Computed values

| Crystal | Symmetry | Theory | V/N [Å^3/atom] |
|---|---|---|---|
| orthorhombic V3CaSb4 | Fmmm, orthorhombic | r2SCAN | 22 |
| PbCrPaO6 | P312 | r2SCAN | 13 |